Simulation summary

formula; symmetry; system; functional; computed band gap [eV]
double perovskite Ba2MgWO6; Fm-3m; on the r2SCAN structure; evGW0; 5.0